Simulation summary

When Sc5Ga3 [Cmmm] is calculated with r²SCAN, the magnetic moment per atom is 0.00 μB/atom.